compound & system & functional & remark & result \\
\hline
helium–cobalt neutral-atom pair in isolation & lowest electronic state found, relative to the separate atoms & scalar-relativistic MP2 & not checked against measurements; less sure, as one determinant describes the pair poorly & interatomic potential at 1.8 Å 0.443 eV \\
aluminum–calcium neutral-atom pair in isolation & lowest electronic state found, relative to the separate atoms & scalar-relativistic MP2 & not checked against measurements & interatomic potential at 0.5 Å 632.3 eV; interatomic potential at 0.6 Å 372.5 eV; interatomic potential at 0.7 Å 239.7 eV; interatomic potential at 0.8 Å 165.2 eV; interatomic potential at 0.9 Å 116.6 eV; interatomic potential at 1 Å 80.69 eV \\
hydrogen–gold neutral-atom pair in isolation & lowest electronic state found, relative to the separate atoms & scalar-relativistic Hartree-Fock & not checked against measurements & interatomic potential at 0.07 Å 8519.9 eV; interatomic potential at 0.1 Å 4845.3 eV; interatomic potential at 0.125 Å 3307.4 eV; interatomic potential at 0.15 Å 2358.1 eV; interatomic potential at 0.2 Å 1306.8 eV; interatomic potential at 0.25 Å 798.5 eV \\
sulfur–cobalt neutral-atom pair in isolation & lowest electronic state found, relative to the separate atoms & scalar-relativistic LDA & not checked against measurements & interatomic potential at 1.8 Å -5.081 eV \\